First-principles data

crystal; system; functional; remark; O-Si bond distance [Å]; length of the O-Ta bond to the adsorbed species [Å]
α-cristobalite SiO2(101) slab with single (Q3) silanols at a coverage of 4.9 nm⁻²; "surface O atom (bonded to Si, and to Ta of the adsorbate; 0.3 Å below the adsorbate-free surface's top heavy atom) beside the adsorbed product of the step O-TaCl4* + BEt3 → O-TaEtCl3* + BEt2Cl (earlier: TaCl5 binds at O-H and loses Cl as HCl), coverage 0.61 per nm²"; r2SCAN+rVV10; the product may have lower forms; 1.65; 1.88